Simulation summary

With r2SCAN+rVV10, we obtain for ZnSrBaAs2 (#36) an E_f of -1.17 eV per atom. Calculations on Li2IBr·2H2O (#25) with r2SCAN+rVV10 yield an E_f of -1.29 eV per atom. Calculations on C2H6Ag2N12 (#15) with r2SCAN+rVV10 yield an E_f of 0.13 eV per atom. With r²SCAN, we obtain for NiMnAs (#189) an E_f of -0.40 eV per atom.